DFT results

| compound | symmetry | case | method | theoretical E_g [eV] |
|---|---|---|---|---|
| ReMoTa2S8 | No. 8 | +2.4% biaxial strain in the (100) plane | r2SCAN+D3(BJ) | 0.0 |